With DFT-r2SCAN, we obtain for rubidium potassium oxide (RbK5O3) (space group P4/nmm) an E$_{form}$ of -1.14 eV atom⁻¹.

Calculations on orthorhombic Cr$_{2}$BC (space group Cmcm) with DFT-r2SCAN yield an E$_{form}$ of -0.20 eV atom⁻¹.